{"compound": "Zr3RuFe2", "space_group": "P4/mmm", "system": "neutral Zr vacancy (14-fold site), simulation box of 24 atoms", "method": "DFT-PBEsol", "remark": "doubtful: the average over energy may be far from the value at the Fermi level itself, and can even change the other way", "density of states within about 0.4 eV of the Fermi level [states/eV per atom]": 0.745}
{"compound": "Ba6ZnHg2In3", "space_group": "Immm", "method": "MACE-MPA-0 (machine-learned potential)", "volume [Å³/atom]": 38}
{"compound": "CrSbS3", "space_group": "Pnma", "method": "r2SCAN+rVV10", "net moment [μB/atom]": 0.6}
{"compound": "Sc5GeSe3S2", "space_group": "Cm", "method": "DFT (LDA)", "density of states within about 0.4 eV of the Fermi level [states/eV per atom]": 0.239}
{"compound": "YZrCo2(110) slab", "space_group": "P4/mmm", "system": "d_slab = 4.5 Å", "method": "hybrid DFT (HSE06)", "net moment [μB/atom]": 0.2}
{"compound": "PdNi2B", "space_group": "Cmcm", "system": "substitutional C on the B site, sublattice concentration 1/6", "method": "PET-MAD-S 1.6 (machine-learned potential)", "substitution energy [eV]": 1.7}
{"compound": "PtCuAl6", "space_group": "Pmmm", "method": "MVS", "remark": "doubtful", "density of states within about 0.4 eV of the Fermi level [states/eV per atom]": 0.331}
{"compound": "L12 PtNi3", "space_group": "Pm-3m", "method": "hybrid DFT (HSE06)", "density of states within about 0.4 eV of the Fermi level [states/eV per atom]": 0.487, "spin polarisation near the Fermi level [%]": -49.86, "largest spin moment on one atom [μB]": 0.968}
{"compound": "HfSnS4", "space_group": "Imma", "method": "DFT (r2SCAN)", "mean electron mass [m_e]": 0.24}
{"compound": "Zr6VSb2", "space_group": "P31m", "system": "neutral interstitial H, simulation box of 27 atoms", "method": "DFT (r2SCAN)", "largest shift of a host atom [Å]": 0.081}
{"compound": "ZrAg2In", "space_group": "Fm-3m", "system": "neutral In vacancy, 32-atom cell", "method": "r2SCAN+SOC", "density of states within about 0.4 eV of the Fermi level [states/eV per atom]": 0.369}
{"compound": "Pt5Se3S", "space_group": "P1", "method": "PET-MAD-S 1.6 (machine-learned potential)", "energy of formation [eV/atom]": -0.4}
{"compound": "InAlTe3(010) slab", "space_group": "P2_1/c", "system": "d_slab = 16.2 Å", "method": "DFT-PBEsol", "theoretical smallest direct gap [eV]": 0.710}
{"compound": "Sc2VC2(010) slab", "space_group": "C2/c", "system": "d_slab = 9.7 Å", "method": "hybrid DFT (HSE06)", "work function [eV]": 3.1}
{"compound": "tantalum(IV) sulfide (TaS2)", "space_group": "R-3m", "system": "substitutional Mo on the Ta site, sublattice concentration 1/8", "method": "rVV10", "density of states within about 0.4 eV of the Fermi level [states/eV per atom]": 0.510}
{"compound": "Ti3AlC", "space_group": "R-3m", "method": "mBEEF", "density of states within about 0.4 eV of the Fermi level [states/eV per atom]": 0.661}
{"compound": "ordered Ba0.5Sr0.5(001) slab", "space_group": "I4_1/amd", "system": "d_slab = 9.6 Å", "method": "WC", "work function [eV]": 0.9}
{"compound": "ZnInGaSe2Te2", "space_group": "C2", "method": "DFT (r2SCAN)", "hole mass (harmonic mean over directions) [m_e]": 0.279}
{"compound": "In3Ga3PSb5", "space_group": "Cm", "system": "substitutional B on the Ga site (site 1 of 3), x_B = 16.7%", "method": "hybrid DFT (HSE06)", "lattice constant a [Å]": 14.34, "lattice constant b [Å]": 4.352, "lattice constant c [Å]": 12.34, "mean distance from the doped site to its 4 nearest neighbours [Å]": 2.280, "change in volume per atom [%]": -3.875}
{"compound": "In3AlNP3", "space_group": "R3m", "system": "neutral P vacancy (site 2 of 6), relative to the pure elements, supercell of 48 atoms", "method": "r2SCAN+D3(BJ)-ATM", "defect formation energy [eV]": 4.1}
{"compound": "rutile molybdenum dioxide(110) slab", "system": "d_slab = 6.5 Å", "method": "DFT (r2SCAN)", "mean distance to the nearest neighbour [Å]": 1.942, "distance between the film's outermost nuclei [Å]": 5.914, "shortest distance between two atoms [Å]": 1.877}
{"compound": "Pd6Cu5Ge", "space_group": "Cmmm", "method": "DFT-PBEsol", "lowest optical phonon at the zone centre (negative if imaginary) [cm⁻¹]": 43.78}
{"compound": "Pd8In", "system": "film, in (110) orientation,, ~12 Å thick ({100} of the parent cubic lattice)", "method": "SCAN+rVV10", "work function [eV]": 5.1}
{"compound": "NbSi", "space_group": "P213", "system": "neutral H interstitial, 32-atom cell", "method": "hybrid DFT (HSE06)", "density of states within about 0.4 eV of the Fermi level [states/eV per atom]": 0.304}